When the (001) surface of Zr2O in P42/mnm (8.1 Å film) is calculated with r2SCAN+D3(BJ)-ATM, the surface energy is 2.10 J/m2.

We ran DFT-PBEsol on Pb4Sn4Se2Te5S in C2/m and found that its elastic Debye temperature is 210.2 K.

We ran DFT-HSE06 on a neutral Ni-on-Sn antisite (9-fold site) in Ca2NiSn2 in C2/m (30 atoms/cell) and found that its density of states within about 0.4 eV of the Fermi level is 0.409 states/eV per atom.

We ran r2SCAN+SOC on Ir4Si5 in P21/m and found that its density of states within about 0.4 eV of the Fermi level is 0.172 states/eV per atom.